Formula, Space group, System, Theory, Remark, Result
α-cristobalite SiO₂(101) at a single-silanol coverage of 4.9 groups/nm², -, "etch step (*O)3Si(SH) + HF(g) → (*O)2SiF(SH) + *OH (HF breaking the Si-O back bond), 1.63 nm² cell", r2SCAN+rVV10, -, "vacuum-aligned HOMO level of the starting slab -7.30 eV; E_LUMO − E_vac of the slab before reaction -1.63 eV; outward dipole moment of the cell with the products adsorbed, relative to the unreacted surface 0.15 e Å"
aqueous oxidation of the Si-Si bond of Si(OSiH3)(SiH3)(OH)-SiH3 (a cluster model of silicon with oxygen) by HO2⁻, -, "3 further explicit waters, etchant at 1 mol/L, multistep oxidation", LC-ωPBE-D3(BJ)/SMD//B3LYP-D4, this method missed its lab check; the change with temperature is unreliable, "log₁₀(k_TST/s⁻¹) per bond (80 °C, [etchant] = 1 M) 4.9"
aqueous oxidation of the Si-C bond of Si(OSiH3)3-CH3 (a cluster model of a low-k organosilicate) by HO2⁻, -, "3 further explicit waters, etchant at 1 mol/L, multistep oxidation", ωB97M-V/C-PCM//B3LYP-D4, this method missed its lab check, Gibbs free energy of association of the separated reactants into the reactant complex at 25 °C 33.5 kJ/mol; Gibbs free energy of the first transition state (Si-O bond formation) relative to the separated reactants at 25 °C 47.4 kJ/mol; ΔG(separated reactants → intermediate adduct) at 25 °C 16.9 kJ/mol; G(product complex) − G(separated reactants) at 25 °C -338.3 kJ/mol
"chlorinated monoclinic HfO2(-111), with 9.2 Cl per nm²", -, "ligand transfer Cl* + Al(CH3)3 → CH3* + AlCl(CH3)2, which hands CH3 to a top Hf atom (originally bonded to 4 O and 3 Cl), 1.31 nm² cell", transition-state theory on r2SCAN+rVV10, this method missed its lab check on barriers; a lower path may exist; includes the strain of a crowded layer, "lg(r/s⁻¹) per free surface site at 150 °C, starting from the gas at a pressure of 1 Torr -10.8; lg(r/s⁻¹) per free surface site at 250 °C, starting from the gas at a pressure of 1 Torr -9.0; lg(r/s⁻¹) per free surface site at 350 °C, starting from the gas at a pressure of 1 Torr -7.7; log10 k (k in s⁻¹) at 150 °C, starting from the adsorbed state -5.0; log10 k (k in s⁻¹) at 250 °C, starting from the adsorbed state -1.9; log10 k (k in s⁻¹) at 350 °C, starting from the adsorbed state 0.1"
amorphous phase of In-Ga-Zn-O with 1:1:4 cation stoichiometry, -, "In atom (with a share of the trapped electrons; neighbours O at 2.07, 2.09 and 2.27 Å; nearest metal Zn at 2.45 Å; 4.27 Å from the defect) at interstitial H (charge -1; as a hydroxyl; nearest metals Ga at 2.5 Å, Zn at 2.6 Å, Zn at 2.6 Å, In at 2.6 Å and Zn at 2.7 Å)", r²SCAN, "such values missed their lab check, which had only other elements; a learned potential made the glass; it may ionize in a larger cell; metals trap two of the electrons, and in HSE06 such forms are almost never as stable as charge +1", ¹¹⁵In quadrupolar coupling constant C_Q -469 MHz; quadrupole asymmetry parameter η 0.68
dissociative ionization of gas-phase GeH₂(OH)₂ by electron impact to give GeH(OH)₂⁺ + H + 2e⁻, -, -, CCSD(T)//ωB97X-D3(BJ), not checked against measurements, thermochemical threshold at 0 K 10.99 eV
tetragonal (P42/nmc) Hf₀.₅Zr₀.₅O₂ doped with 6.25 at.% Ti (cation basis), -, "clamped to the polar phase's (111) plane at +3% biaxial strain, in its own lowest orientation, one quasi-random Hf15Zr15Ti2O64 cell", r2SCAN+rVV10, "the tetragonal cell is distorted, and is tetragonal only on average", "unit-cell volume per cation site 34.04 Å³; in-plane film stress, averaged over the two in-plane directions (tensile > 0) 2.6 GPa"
ZnInGaO4, R3m, "Li on In's site, ordered model, charge -2, no free-carrier scattering, 1e20 defects/cm³, 300 K, relaxation-time approximation", PBEsol (partly with r2SCAN force constants) + T-matrix and Boltzmann transport, "the same calculation in r2SCAN missed its lab check on dopants that give free carriers; the defect's scattering is probably a little low; the real, disordered material conducts heat much less well; rough, as an atom is too loosely held to be harmonic", 50% accumulation frequency of the lattice thermal conductivity 1.4 THz; phonon MFP Λ at κ_cum/κ_L = 50% 230 nm
inward diffusion of H at the Cu(110) surface, -, "1.8 H atoms/nm², from its most stable site up to 2.15 Å deep to that 2.15 to 4.3 Å deep", BEEF-vdW on rescaled rev-vdW-DF2 geometries, -, overall electronic energy barrier (w/o ZPVE) 0.36 eV
clean Ru(0001) surface, -, "C atom (bonded to H, 2 C and Ru; one of 5 alike) of intact adsorbed Ru(EtCp)2, coverage 0.99 per nm²", r2SCAN ΔSCF on r2SCAN+rVV10 geometries, "its lab check passed, but had no case like this; at best metastable, as a reacted form is lower; the hole is probably overscreened in this small cell; a charge-transfer final state, so the main line may lie higher", Fermi-referenced C 1s XPS binding energy calibrated to a single measured peak 285.28 eV
"aqueous reaction SiF₃-N(SiH₃)₂ + F⁻ (Si–N cleavage, SiN_x cluster model)", -, "3 further explicit waters, etchant at 1 mol/L, associative path", ωB97M-V/SMD//B3LYP-D4, this method missed its lab check; ωB97M-V's Si-N barriers are far below those from measured etch rates, "Gibbs free energy barrier at 25 °C (largest rise from the reactants or any preceding minimum) 61.0 kJ/mol; log₁₀(k_TST/s⁻¹) per bond (25 °C, [etchant] = 1 M) 2.1"
a free-standing (110) film of 6 cation layers cut from tetragonal (P42/nmc) ZrO2, -, "indexed on a 3.6 × 3.6 × 5.2 Å cell, with 2 H2O taken up on each face per 26 Å² cell", r2SCAN+rVV10, not checked against measurements, "mean Bader charge of the cations in cation layer 1, counted inward from the surface and averaged over the two faces 2.71 e; mean Bader charge of the cations in cation layer 2, counted inward from the surface and averaged over the two faces 2.68 e; mean Bader charge of the cations in cation layer 3, counted inward from the surface and averaged over the two faces 2.69 e"
interstitial O in amorphous In-Ga-Zn oxide (In:Ga:Zn = 2:3:1), -, "at a site where it rests at charge 0 as a peroxide ion, with O bonded to Ga at 1.93 Å, In at 2.18 Å, In at 2.41 Å, and O bonded to Ga at 2.04 Å, Ga at 2.25 Å", DD-PBE0, "a learned potential made the glass; not checked against measurements, and a related check on crystals missed; a single hole may be bound too weakly; one site in one model", (0/-) acceptor level below the conduction band 1.35 eV; (-/2-) double acceptor level below the conduction band 1.89 eV; (0/-) acceptor level above the valence band 2.40 eV; (-/2-) double acceptor level above the valence band 1.85 eV
amorphous porous organosilicate (SiCOH) with a 2:3 molar ratio of methyl groups to silicon (Si₂₇C₁₈O₄₅H₅₄ structural model), -, one CH4 molecule, PBE0-D3(BJ) on r2SCAN+rVV10 geometries, not checked against measurements; the glass is a bond-switching model, "solution energy at the most stable site (relative to the free gas, negative if bound, median of 5 cells) -0.27 eV"
"amorphous MoO₃ with an OH density of 4.1 nm⁻², as a model of native Mo oxide", -, "MoF6 adsorbed, 1.46 nm² cell, gas at 10 Pa", transition-state theory on ωB97M-V//r2SCAN+rVV10, not checked against measurements; one patch of a glass that a learned potential made, "log10 of the equilibrium fractional coverage by the intact molecule at 250 °C, ignoring reactions -11.9"
the reaction CHNH* → HCN* + H* on Mo(111), -, -, r2SCAN+rVV10//rev-vdW-DF2, the same calculation in rev-vdW-DF2 missed its lab check, forward activation barrier from the adsorbed reactant 0.88 eV